Simulation summary

Ruddlesden-Popper Ba2SnO4, -1% uniaxial deformation along [110] / r2SCAN / lowest ω_opt(Γ) (< 0 if imaginary) 89.10 cm-1 / orientationally averaged electronic relative permittivity ε_r,∞ 3.989 / n_avg (long-wavelength limit, mean over directions) 1.997
La2CF2 (No. 164) / rVV10 / computed bandgap 0.77 eV